Calculated properties

r²SCAN gives LuPtAs (P6₃/mmc, no. 194) (geometry optimized at the r²SCAN level) a ballistic conductance per area (across the (0001) plane) of 0.353 ×10¹⁵ S/m², a ballistic conductance per area (across the (10-10) plane) of 0.186 ×10¹⁵ S/m², a ballistic conductance per area (across the (11-20) plane) of 0.180 ×10¹⁵ S/m² and a ballistic conductance per area (across the (10-11) plane) of 0.213 ×10¹⁵ S/m². LAK predicts that YVB₄ (Pbam, no. 55) (r2SCAN-optimized geometry with lattice parameters c < a < b) has a ballistic conductance per area (across the (001) plane) of 0.212 ×10¹⁵ S/m², a ballistic conductance per area (across the (100) plane) of 0.126 ×10¹⁵ S/m², a ballistic conductance per area (across the (010) plane) of 0.178 ×10¹⁵ S/m², a ballistic conductance per area (across the (110) plane) of 0.142 ×10¹⁵ S/m², a ballistic conductance per area (across the (101) plane) of 0.196 ×10¹⁵ S/m² and a ballistic conductance per area (across the (011) plane) of 0.211 ×10¹⁵ S/m².